Crystal; Symmetry; Case; Functional; Remark; Result
Al1 B2 Ga1 N4; Cm; -; WC; -; directional harmonic mean hole mass ⟨1/mh*⟩⁻¹ 0.673 m₀
Ag1 I2 In1; -; 2D sheet, uniaxial Δa/a0 = +1.6%, with a the shortest lattice vector; LAK; -; ionization energy 5.73 eV
HfTi3O8; Cm; -1% biaxial strain in the (100) plane; GFN1-xTB (tight binding); doubtful; directional harmonic mean hole mass ⟨1/mh*⟩⁻¹ 3.632 m₀
H2 K1 O3 P1 S1; Cm; biaxially strained by +0.5% in the (010) plane; PBEsol; -; "strain energy -0.032 meV/atom; mean in-plane normal stress in the tension-positive convention 0.197 GPa"
AuAg3; Cmmm; -; r2SCAN; -; "DOS near EF (about ±0.2 eV) 0.262 states/eV per atom; Fermi velocity averaged over the Fermi surface 12.77 10⁵ m/s"
PbS; -; sheet; r2SCAN; -; electron affinity (EA) 2.53 eV
Ba1 Hf1 O6 Sc2; R32; -; PBE+U+D3(BJ)-ATM; without LO-TO splitting; ω_max(Γ) 716 cm^-1
Ag2 Cu7 Ni1 Pt2; Pmmm; biaxially strained by -1.2% in the (001) plane; PBE; -; "strain energy 1.640 meV/atom; mean in-plane normal stress in the tension-positive convention -1.539 GPa"